First-principles data

r2SCAN meta-GGA predicts that the vacancy-Si pair (Va(Ge)–Si(Ge)) in tetragonal germanium dioxide (charge -2, C1 symmetry, atom: the defect's Si, with 6 O as neighbours) has a largest principal self-force constant with all other atoms frozen of 30.4 eV/Å², an on-site IFC (intermediate axis, other atoms fixed) of 22.8 eV/Å² and a minimum principal value of the onsite force-constant tensor Φii (all other atoms clamped) of 21.3 eV/Å².
r2SCAN meta-GGA gives the O-Mg pair (O(As)–Mg(Ga)) in zinc-blende gallium arsenide (F-43m) (charge 0, Cs symmetry, atom: the defect's O, with 2 Ga and 1 Mg as neighbours) a largest principal self-force constant with all other atoms frozen of 11.2 eV/Å², an on-site IFC (intermediate axis, other atoms fixed) of 11.1 eV/Å² and a minimum principal value of the onsite force-constant tensor Φii (all other atoms clamped) of 3.65 eV/Å².
r2SCAN meta-GGA gives the N-Mg pair (N(O)–Mg(Hf)) in HZO (Pc) (polar orthorhombic phase, Hf and Zr in alternate (001) planes, charge -1, at a 3-fold site of O, C1 symmetry, atom: the defect's N, with 1 O, 1 Hf, 2 Zr and 1 Mg as neighbours) a largest principal self-force constant with all other atoms frozen of 23.8 eV/Å², an on-site IFC (intermediate axis, other atoms fixed) of 17.7 eV/Å² and a minimum principal value of the onsite force-constant tensor Φii (all other atoms clamped) of 6.60 eV/Å².
r2SCAN meta-GGA predicts that the H-Ge pair (H(i)–Ge(Y)) in cubic yttrium oxide (charge 0, C1 symmetry, atom: the defect's H, with 1 O and 2 Y as neighbours) has a largest principal self-force constant with all other atoms frozen of 30.3 eV/Å², an on-site IFC (intermediate axis, other atoms fixed) of 2.87 eV/Å², a minimum principal value of the onsite force-constant tensor Φii (all other atoms clamped) of 1.93 eV/Å² and a harmonic zero-point energy difference (H minus D) of 79 meV.
r2SCAN meta-GGA gives O on C's site next to S on C's site in 4H-SiC (P63mc) (4H polytype, charge 0, C1 symmetry, atom: the defect's O, with 2 Si as neighbours) (remark: the structure may be metastable in r2SCAN) a largest principal self-force constant with all other atoms frozen of 47.3 eV/Å², an on-site IFC (intermediate axis, other atoms fixed) of 9.72 eV/Å² and a minimum principal value of the onsite force-constant tensor Φii (all other atoms clamped) of 4.29 eV/Å².
r2SCAN meta-GGA gives the F-S pair (F(i)–S(Ge)) in diamond-cubic germanium (Fd-3m) (at the measured lattice, charge +1, C3v symmetry, atom: the defect's S, with 4 Ge as neighbours) (remark: the cell may be too small) a largest principal self-force constant with all other atoms frozen of 6.65 eV/Å², an on-site IFC (intermediate axis, other atoms fixed) of 6.62 eV/Å² and a minimum principal value of the onsite force-constant tensor Φii (all other atoms clamped) of 4.64 eV/Å².
r2SCAN meta-GGA predicts that the H-As pair (H(i)–As(B)) in zinc-blende boron arsenide (charge 0, C3v symmetry, atom: the defect's H, with 1 As as neighbours) has a largest principal self-force constant with all other atoms frozen of 12.8 eV/Å², an on-site IFC (intermediate axis, other atoms fixed) of 3.76 eV/Å², a minimum principal value of the onsite force-constant tensor Φii (all other atoms clamped) of 3.76 eV/Å² and a harmonic zero-point energy difference (H minus D) of 70 meV.
r2SCAN meta-GGA predicts that the O-H pair (O(i)–H(i)) in hexagonal lanthanum oxide (P-3m1) (charge -1, at a 6-fold site of O, C2h symmetry, atom: the defect's H, with 2 O and 6 La as neighbours) (remark: the structure may be metastable in r2SCAN) has a largest principal self-force constant with all other atoms frozen of 5.93 eV/Å², an on-site IFC (intermediate axis, other atoms fixed) of 5.64 eV/Å², a minimum principal value of the onsite force-constant tensor Φii (all other atoms clamped) of 4.11 eV/Å² and a harmonic zero-point energy difference (H minus D) of 63 meV.
r2SCAN meta-GGA gives the Si-Li pair (Si(Ga)–Li(Ga)) in wurtzite gallium nitride (charge 0, Cs symmetry, atom: the defect's Li, with 4 N as neighbours) a largest principal self-force constant with all other atoms frozen of 6.44 eV/Å², an on-site IFC (intermediate axis, other atoms fixed) of 5.80 eV/Å² and a minimum principal value of the onsite force-constant tensor Φii (all other atoms clamped) of 2.65 eV/Å².
r2SCAN meta-GGA gives interstitial F next to interstitial H in CaF2 (Fm-3m) (charge 0, C3v symmetry, atom: the defect's H, with 1 F and 3 Ca as neighbours) a largest principal self-force constant with all other atoms frozen of 23.9 eV/Å², an on-site IFC (intermediate axis, other atoms fixed) of 4.89 eV/Å², a minimum principal value of the onsite force-constant tensor Φii (all other atoms clamped) of 4.88 eV/Å² and a harmonic zero-point energy difference (H minus D) of 86 meV.
r2SCAN meta-GGA predicts that Al on Sc's site next to N on O's site in cubic Sc2O3 (Ia-3) (charge 0, C1 symmetry, atom: the defect's N, with 1 Al, 3 Sc and 2 O as neighbours) has a largest principal self-force constant with all other atoms frozen of 16.6 eV/Å², an on-site IFC (intermediate axis, other atoms fixed) of 9.50 eV/Å² and a minimum principal value of the onsite force-constant tensor Φii (all other atoms clamped) of 8.62 eV/Å².
r2SCAN meta-GGA gives the H-Se pair (H(i)–Se(S)) in 2H-molybdenum disulfide (P63/mmc) (2H polytype, at the measured lattice, charge 0, C1 symmetry, atom: the defect's H, with 1 S as neighbours) a largest principal self-force constant with all other atoms frozen of 15.6 eV/Å², an on-site IFC (intermediate axis, other atoms fixed) of 1.42 eV/Å², a minimum principal value of the onsite force-constant tensor Φii (all other atoms clamped) of 1.05 eV/Å² and a harmonic zero-point energy difference (H minus D) of 57 meV.
r2SCAN meta-GGA gives the N-B pair (N(O)–B(Mg)) in periclase (magnesium oxide) (charge -2, C4v symmetry, atom: the defect's B, with 1 N, 4 O and 7 Mg as neighbours) a largest principal self-force constant with all other atoms frozen of 41.1 eV/Å², an on-site IFC (intermediate axis, other atoms fixed) of 9.12 eV/Å² and a minimum principal value of the onsite force-constant tensor Φii (all other atoms clamped) of 9.06 eV/Å².
r2SCAN meta-GGA predicts that Cu on Zn's site next to N on O's site in wurtzite ZnO (P63mc) (charge 0, Cs symmetry, atom: the defect's N, with 1 Cu and 3 Zn as neighbours) has a largest principal self-force constant with all other atoms frozen of 16.6 eV/Å², an on-site IFC (intermediate axis, other atoms fixed) of 12.8 eV/Å² and a minimum principal value of the onsite force-constant tensor Φii (all other atoms clamped) of 12.5 eV/Å².
r2SCAN meta-GGA gives the H-H pair (H(i)–H(i)) in tetragonal tin monoxide (charge +2, C1 symmetry, atom: the defect's H with the shorter distance to its nearest O, with 1 O as neighbours) (remark: the structure may be metastable in r2SCAN) a largest principal self-force constant with all other atoms frozen of 39.9 eV/Å², an on-site IFC (intermediate axis, other atoms fixed) of 3.66 eV/Å², a minimum principal value of the onsite force-constant tensor Φii (all other atoms clamped) of 1.88 eV/Å² and a harmonic zero-point energy difference (H minus D) of 88 meV.
r2SCAN meta-GGA predicts that the Si-C pair (Si(B)–C(B)) in boron nitride (F-43m) (charge 0, Cs symmetry, atom: the defect's Si, with 4 N and 1 C as neighbours) has a largest principal self-force constant with all other atoms frozen of 53.4 eV/Å², an on-site IFC (intermediate axis, other atoms fixed) of 51.8 eV/Å² and a minimum principal value of the onsite force-constant tensor Φii (all other atoms clamped) of 37.2 eV/Å².